Simulation summary

| compound | symmetry | method | enthalpy of formation [eV/atom] |
|---|---|---|---|
| Fe₂IrSi | F4̄3m, #216 | r2SCAN meta-GGA | -0.37 |
| CaCuGa₄ | Cmcm, #63 | r2SCAN meta-GGA | -0.33 |